DFT (PBEsol) predicts that PtZrGe [Pnma] (remark: doubtful: the average over energy may be far from the value at the Fermi level itself, and can even change the other way) has a density of states within about 0.4 eV of the Fermi energy of 0.288 states/eV per atom. mBEEF gives a substitutional barium impurity at the strontium site (site 1 of 3) in Au₃Sr₇ [P6₃mc] (doped with 3.57% barium) a density of states within about 0.4 eV of the Fermi energy of 0.790 states/eV per atom. DFT (PBEsol) gives a neutral Ca vacancy in Ca2Pt4NiGe3 [P-4m2] (30-atom cell) a density of states within about 0.4 eV of the Fermi energy of 0.609 states/eV per atom. DFT (PBEsol) gives a neutral Hf vacancy (site 1 of 2) in Hf4AlC2Te [P-6m2] (32-atom cell) a density of states within about 0.4 eV of the Fermi energy of 0.317 states/eV per atom.